Computed values

PBEsol run on wurtzite-type Ga0.75Sc0.25N with aluminum substituted on 33.3% of the cation sites, unstressed single-domain crystal, disorder represented by a single Ga20Al16Sc12N48 quasirandom cell (remark: the same calculation in r2SCAN+rVV10 missed its lab check) finished: d33 piezoelectric coefficient = 12.1 pm/V, d31 piezoelectric coefficient = -4.7 pm/V, d15 piezoelectric coefficient = -3.3 pm/V, d33,f with in-plane substrate clamping, along c = 7.54 pm/V
r2SCAN run on wurtzite Al0.67Sc0.33N with Hf on 2.08% of the cation sites and C on 2.08% of the anion sites, unstressed single-domain crystal, disorder represented by a single Al31Sc16HfCN47 quasirandom cell (remark: the same calculation in r2SCAN+rVV10 missed its lab check) finished: d33 piezoelectric coefficient = 24.2 pm/V, d31 piezoelectric coefficient = -8.5 pm/V, d15 piezoelectric coefficient = -1.9 pm/V, d33,f with in-plane substrate clamping, along c = 13.11 pm/V
r2SCAN run on wurtzite-type Al0.83Sc0.17N with gallium substituted on 50% of the cation sites, unstressed single-domain crystal, disorder represented by a single Ga24Al16Sc8N48 quasirandom cell (remark: the same calculation in r2SCAN+rVV10 missed its lab check) finished: d33 piezoelectric coefficient = 6.4 pm/V, d31 piezoelectric coefficient = -2.7 pm/V, d15 piezoelectric coefficient = -3.1 pm/V, d33,f with in-plane substrate clamping, along c = 4.38 pm/V
HSE06 run on cation–anion codoped Pca2₁ ZrO2 (Al on 6.25% of cation sites, F on 3.12% of anion sites), fully relaxed (zero stress), one Zr30Al2O62F2 SQS realization, single ferroelectric domain, Voigt axes 1 ∥ long lattice vector and 3 ∥ P counted from fluorite (remark: not checked against measurements) finished: d33 piezoelectric coefficient = -1.6 pm/V, d31 piezoelectric coefficient = -7.2 pm/V, d32 piezoelectric coefficient = -2.0 pm/V, d15 piezoelectric coefficient = -9.4 pm/V, d24 piezoelectric coefficient = 8.6 pm/V, d33,f with in-plane substrate clamping, along c = -3.80 pm/V
LDA run on wurtzite GaN with In on 4.17% of the cation sites, stress-free, one quasi-random Ga46In2N48 cell, single domain (remark: the same calculation in r2SCAN+rVV10 missed its lab check) finished: d33 piezoelectric coefficient = 2.9 pm/V, d31 piezoelectric coefficient = -1.5 pm/V, d15 piezoelectric coefficient = -3.5 pm/V, d33,f with in-plane substrate clamping, along c = 2.09 pm/V
HSE06 run on polar orthorhombic (Pca21) Hf0.5Zr0.5O2 with Nd on 12.5% of the cation sites and compensating vacancies on 3.12% of the O sites, fully relaxed (zero stress), one Hf14Zr14Nd4O62 SQS realization, single ferroelectric domain, Voigt axes 1 ∥ long lattice vector and 3 ∥ P counted from fluorite (remark: not checked against measurements) finished: d33 piezoelectric coefficient = -1.0 pm/V, d31 piezoelectric coefficient = -1.0 pm/V, d32 piezoelectric coefficient = -2.3 pm/V, d15 piezoelectric coefficient = 0.8 pm/V, d24 piezoelectric coefficient = 8.1 pm/V, d33,f with in-plane substrate clamping, along c = -2.07 pm/V
HSE06 run on boron- and yttrium-codoped wurtzite AlN, with 12.5% and 12.5% of cation sites occupied, respectively, unstressed single-domain crystal, disorder represented by a single Al36B6Y6N48 quasirandom cell (remark: the same calculation in r2SCAN+rVV10 missed its lab check) finished: d33 piezoelectric coefficient = 9.8 pm/V, d31 piezoelectric coefficient = -4.3 pm/V, d15 piezoelectric coefficient = -4.8 pm/V, d33,f with in-plane substrate clamping, along c = 6.04 pm/V
r²SCAN+rVV10 run on wurtzite-type ZnO with beryllium substituted on 8.33% of the cation sites, unstressed single-domain crystal, disorder represented by a single Zn44Be4O48 quasirandom cell (remark: this method missed its lab check) finished: d33 piezoelectric coefficient = 11.0 pm/V, d31 piezoelectric coefficient = -5.5 pm/V, d15 piezoelectric coefficient = -12.5 pm/V, d33,f with in-plane substrate clamping, along c = 5.48 pm/V
LDA run on polar orthorhombic (Pca21) HfO2 with Lu on 3.12% of the cation sites and Ta on 3.12% of the cation sites, stress-free, one quasi-random Hf30LuTaO64 cell, single domain, axis 1 the long one and 3 along the polarization as counted from fluorite (remark: not checked against measurements) finished: d33 piezoelectric coefficient = -2.5 pm/V, d31 piezoelectric coefficient = -1.6 pm/V, d32 piezoelectric coefficient = -1.8 pm/V, d15 piezoelectric coefficient = -1.6 pm/V, d24 piezoelectric coefficient = 7.5 pm/V, d33,f with in-plane substrate clamping, along c = -3.66 pm/V
r²SCAN+rVV10 run on wurtzite AlN with Sr on 25% of the cation sites and Zr on 25% of the cation sites, stress-free, one quasi-random Al24Sr12Zr12N48 cell, single domain (remark: this method missed its lab check) finished: d33 piezoelectric coefficient = 27.4 pm/V, d31 piezoelectric coefficient = -9.6 pm/V, d15 piezoelectric coefficient = -5.5 pm/V, d33,f with in-plane substrate clamping, along c = 14.23 pm/V
HSE06 run on lithium- and boron-codoped wurtzite ZnO, with 8.33% and 8.33% of cation sites occupied, respectively, unstressed single-domain crystal, disorder represented by a single Zn40Li4B4O48 quasirandom cell (remark: the same calculation in r2SCAN+rVV10 missed its lab check) finished: d33 piezoelectric coefficient = 10.4 pm/V, d31 piezoelectric coefficient = -4.5 pm/V, d15 piezoelectric coefficient = -8.6 pm/V, d33,f with in-plane substrate clamping, along c = 6.63 pm/V
r2SCAN run on wurtzite-structure GaN with 6.25% anion-site occupancy by oxygen and 2.08% charge-compensating metal-site vacancies, σ = 0, Ga47N45O3 supercell, monodomain (remark: the same calculation in r2SCAN+rVV10 missed its lab check) finished: d33 piezoelectric coefficient = 2.6 pm/V, d31 piezoelectric coefficient = -1.4 pm/V, d15 piezoelectric coefficient = -3.2 pm/V, d33,f with in-plane substrate clamping, along c = 1.87 pm/V
LDA run on polar orthorhombic (Pca21) ZrO2 with Sm on 6.25% of the cation sites and compensating vacancies on 1.56% of the O sites, fully relaxed (zero stress), one Zr30Sm2O63 SQS realization, single ferroelectric domain, Voigt axes 1 ∥ long lattice vector and 3 ∥ P counted from fluorite (remark: not checked against measurements) finished: d33 piezoelectric coefficient = -4.1 pm/V, d31 piezoelectric coefficient = 0.5 pm/V, d32 piezoelectric coefficient = -3.4 pm/V, d15 piezoelectric coefficient = -1.4 pm/V, d24 piezoelectric coefficient = 9.6 pm/V, d33,f with in-plane substrate clamping, along c = -5.09 pm/V
LDA run on wurtzite AlN with Mg on 16.7% of the cation sites and Ge on 16.7% of the cation sites, stress-free, one quasi-random Al32Mg8Ge8N48 cell, single domain (remark: the same calculation in r2SCAN+rVV10 missed its lab check) finished: d33 piezoelectric coefficient = 6.0 pm/V, d31 piezoelectric coefficient = -2.6 pm/V, d15 piezoelectric coefficient = -3.7 pm/V, d33,f with in-plane substrate clamping, along c = 4.36 pm/V
PBEsol run on wurtzite-type AlN with boron substituted on 8.33% of the cation sites, unstressed single-domain crystal, disorder represented by a single Al44B4N48 quasirandom cell (remark: the same calculation in r2SCAN+rVV10 missed its lab check) finished: d33 piezoelectric coefficient = 5.5 pm/V, d31 piezoelectric coefficient = -2.3 pm/V, d15 piezoelectric coefficient = -2.5 pm/V, d33,f with in-plane substrate clamping, along c = 4.12 pm/V
r2SCAN run on polar orthorhombic (Pca21) ZrO2 with Zn on 9.38% of the cation sites and compensating vacancies on 4.69% of the O sites, fully relaxed (zero stress), one Zr29Zn3O61 SQS realization, single ferroelectric domain, Voigt axes 1 ∥ long lattice vector and 3 ∥ P counted from fluorite (remark: not checked against measurements) finished: d33 piezoelectric coefficient = -0.8 pm/V, d31 piezoelectric coefficient = -1.6 pm/V, d32 piezoelectric coefficient = -2.9 pm/V, d15 piezoelectric coefficient = -2.8 pm/V, d24 piezoelectric coefficient = 9.4 pm/V, d33,f with in-plane substrate clamping, along c = -2.42 pm/V
LDA run on orthorhombic Pca2_1 ZrO2 with Y and Sc on 6.25% and 6.25% of the cation sites and compensating V_O on 3.12% of the O sites, fully relaxed (zero stress), one Zr28Y2Sc2O62 SQS realization, single ferroelectric domain, Voigt axes 1 ∥ long lattice vector and 3 ∥ P counted from fluorite (remark: not checked against measurements; a more distorted form of the stress-free polar phase is lower) finished: d33 piezoelectric coefficient = -3.3 pm/V, d31 piezoelectric coefficient = 10.5 pm/V, d32 piezoelectric coefficient = -7.2 pm/V, d15 piezoelectric coefficient = 3.1 pm/V, d24 piezoelectric coefficient = 15.2 pm/V, d33,f with in-plane substrate clamping, along c = -2.39 pm/V
LDA run on wurtzite polymorph of ZnO with Se substituting for 4.17 of every 100 anions, σ = 0, Zn48O46Se2 supercell, monodomain (remark: the same calculation in r2SCAN+rVV10 missed its lab check) finished: d33 piezoelectric coefficient = 11.3 pm/V, d31 piezoelectric coefficient = -5.7 pm/V, d15 piezoelectric coefficient = -13.7 pm/V, d33,f with in-plane substrate clamping, along c = 5.59 pm/V
LDA run on Hf0.5Zr0.5O2:(In,Ta) in the polar Pca2₁ phase, on 6.25% and 6.25% of cation sites respectively, fully relaxed (zero stress), one Hf14Zr14In2Ta2O64 SQS realization, single ferroelectric domain, Voigt axes 1 ∥ long lattice vector and 3 ∥ P counted from fluorite (remark: not checked against measurements) finished: d33 piezoelectric coefficient = -2.9 pm/V, d31 piezoelectric coefficient = -2.0 pm/V, d32 piezoelectric coefficient = -1.9 pm/V, d15 piezoelectric coefficient = -2.1 pm/V, d24 piezoelectric coefficient = 8.1 pm/V, d33,f with in-plane substrate clamping, along c = -4.27 pm/V
PBEsol run on wurtzite AlN with Gd on 25% of the cation sites, stress-free, one quasi-random Al36Gd12N48 cell, single domain (remark: the same calculation in r2SCAN+rVV10 missed its lab check) finished: d33 piezoelectric coefficient = 12.4 pm/V, d31 piezoelectric coefficient = -5.5 pm/V, d15 piezoelectric coefficient = -5.9 pm/V, d33,f with in-plane substrate clamping, along c = 7.32 pm/V
LDA run on zinc- and tin-codoped wurtzite GaN, with 8.33% and 8.33% of cation sites occupied, respectively, unstressed single-domain crystal, disorder represented by a single Ga40Zn4Sn4N48 quasirandom cell (remark: the same calculation in r2SCAN+rVV10 missed its lab check) finished: d33 piezoelectric coefficient = 3.5 pm/V, d31 piezoelectric coefficient = -1.8 pm/V, d15 piezoelectric coefficient = -4.0 pm/V, d33,f with in-plane substrate clamping, along c = 2.55 pm/V
LDA run on lithium- and titanium-codoped wurtzite GaN, with 2.08% and 4.17% of cation sites occupied, respectively, unstressed single-domain crystal, disorder represented by a single Ga45Ti2LiN48 quasirandom cell (remark: the same calculation in r2SCAN+rVV10 missed its lab check) finished: d33 piezoelectric coefficient = 3.2 pm/V, d31 piezoelectric coefficient = -1.6 pm/V, d15 piezoelectric coefficient = -3.3 pm/V, d33,f with in-plane substrate clamping, along c = 2.29 pm/V
r²SCAN+rVV10 run on 12.5% Ce-substituted polar orthorhombic ZrO2 (Pca21) with layer-by-layer dopant filling of adjacent cation planes normal to b, zero stress, Zr28Ce4O64 supercell, single domain, axis 1 ∥ long axis, axis 3 ∥ P (fluorite reference) (remark: not checked against measurements) finished: d33 piezoelectric coefficient = -4.3 pm/V, d31 piezoelectric coefficient = -1.4 pm/V, d32 piezoelectric coefficient = -2.5 pm/V, d15 piezoelectric coefficient = -2.1 pm/V, d24 piezoelectric coefficient = 9.7 pm/V, d33,f with in-plane substrate clamping, along c = -5.63 pm/V
PBEsol run on orthorhombic Pca2_1 Hf0.5Zr0.5O2 with Gd and Ce on 6.25% and 3.12% of the cation sites and compensating V_O on 1.56% of the O sites, fully relaxed (zero stress), one Zr15Hf14Gd2CeO63 SQS realization, single ferroelectric domain, Voigt axes 1 ∥ long lattice vector and 3 ∥ P counted from fluorite (remark: not checked against measurements) finished: d33 piezoelectric coefficient = -2.3 pm/V, d31 piezoelectric coefficient = -1.2 pm/V, d32 piezoelectric coefficient = -2.9 pm/V, d15 piezoelectric coefficient = -1.7 pm/V, d24 piezoelectric coefficient = 9.2 pm/V, d33,f with in-plane substrate clamping, along c = -3.68 pm/V
PBEsol run on wurtzite-type AlN with ytterbium substituted on 16.7% of the cation sites, unstressed single-domain crystal, disorder represented by a single Al40Yb8N48 quasirandom cell (remark: the same calculation in r2SCAN+rVV10 missed its lab check) finished: d33 piezoelectric coefficient = 11.7 pm/V, d31 piezoelectric coefficient = -4.8 pm/V, d15 piezoelectric coefficient = -3.7 pm/V, d33,f with in-plane substrate clamping, along c = 7.33 pm/V
LDA run on wurtzite-type Al0.75Sc0.25N with boron substituted on 2.08% of the cation sites, unstressed single-domain crystal, disorder represented by a single Al35Sc12BN48 quasirandom cell (remark: the same calculation in r2SCAN+rVV10 missed its lab check) finished: d33 piezoelectric coefficient = 19.7 pm/V, d31 piezoelectric coefficient = -7.2 pm/V, d15 piezoelectric coefficient = -2.6 pm/V, d33,f with in-plane substrate clamping, along c = 11.02 pm/V
r2SCAN run on polar orthorhombic (Pca21) Hf0.25Zr0.75O2 with Sc on 6.25% of the cation sites and compensating vacancies on 1.56% of the O sites, stress-free, one quasi-random Zr23Hf7Sc2O63 cell, single domain, axis 1 the long one and 3 along the polarization as counted from fluorite (remark: not checked against measurements) finished: d33 piezoelectric coefficient = -1.4 pm/V, d31 piezoelectric coefficient = -3.2 pm/V, d32 piezoelectric coefficient = -2.6 pm/V, d15 piezoelectric coefficient = -3.2 pm/V, d24 piezoelectric coefficient = 8.3 pm/V, d33,f with in-plane substrate clamping, along c = -3.16 pm/V
LDA run on polar orthorhombic (Pca21) ZrO2 with Sr on 6.25% of the cation sites and compensating vacancies on 3.12% of the O sites, with the dopants filling adjacent cation planes in turn, normal to the polar phase's b axis, zero stress, Zr30Sr2O62 supercell, single domain, axis 1 ∥ long axis, axis 3 ∥ P (fluorite reference) (remark: not checked against measurements) finished: d33 piezoelectric coefficient = -2.2 pm/V, d31 piezoelectric coefficient = -0.5 pm/V, d32 piezoelectric coefficient = -2.9 pm/V, d15 piezoelectric coefficient = -2.7 pm/V, d24 piezoelectric coefficient = 8.3 pm/V, d33,f with in-plane substrate clamping, along c = -3.39 pm/V
HSE06 run on wurtzite-structure BeO, stress-free, single domain (remark: not checked against measurements) finished: d33 piezoelectric coefficient = 0.6 pm/V, d31 piezoelectric coefficient = -0.4 pm/V, d15 piezoelectric coefficient = -0.3 pm/V, d33,f with in-plane substrate clamping, along c = 0.51 pm/V
r²SCAN+rVV10 run on wurtzite Al0.75Sc0.25N with Ca on 4.17% of the cation sites and Zr on 4.17% of the cation sites, stress-free, one quasi-random Al32Sc12Zr2Ca2N48 cell, single domain (remark: this method missed its lab check) finished: d33 piezoelectric coefficient = 18.0 pm/V, d31 piezoelectric coefficient = -6.8 pm/V, d15 piezoelectric coefficient = -3.2 pm/V, d33,f with in-plane substrate clamping, along c = 10.19 pm/V
r2SCAN run on Zn-substituted wurtzite GaN, 6.25% on cation sites, with 2.08% of N sites vacant to compensate, unstressed single-domain crystal, disorder represented by a single Ga45Zn3N47 quasirandom cell (remark: the same calculation in r2SCAN+rVV10 missed its lab check) finished: d33 piezoelectric coefficient = 2.7 pm/V, d31 piezoelectric coefficient = -1.4 pm/V, d15 piezoelectric coefficient = -3.2 pm/V, d33,f with in-plane substrate clamping, along c = 2.05 pm/V
PBEsol run on polar orthorhombic (Pca21) Hf0.5Zr0.5O2 with Sr on 9.38% of the cation sites and compensating vacancies on 4.69% of the O sites, fully relaxed (zero stress), one Zr15Hf14Sr3O61 SQS realization, single ferroelectric domain, Voigt axes 1 ∥ long lattice vector and 3 ∥ P counted from fluorite (remark: not checked against measurements) finished: d33 piezoelectric coefficient = -3.0 pm/V, d31 piezoelectric coefficient = 0.8 pm/V, d32 piezoelectric coefficient = -2.6 pm/V, d15 piezoelectric coefficient = 3.0 pm/V, d24 piezoelectric coefficient = 9.7 pm/V, d33,f with in-plane substrate clamping, along c = -3.63 pm/V